compound & system & functional & remark & C_Q(¹⁷O) [MHz] & quadrupole asymmetry parameter η \\
\hline
melt-quenched amorphous InGaZnO$_4$ (quench rate 270 K/ps) & O atom (bonded to 1 In and 2 Ga; 3.01 Å from the defect) at interstitial H (charge -1; as a hydroxyl; nearest metals Zn at 2.5 Å, Ga at 2.8 Å, In at 2.9 Å, Zn at 3.0 Å and Ga at 3.1 Å) & r2SCAN & such values missed their lab check; a learned potential made the glass; metals trap two of the electrons, and in HSE06 such forms are almost never as stable as charge +1; includes a lasting rearrangement of the glass & 5.07 & 0.33 \\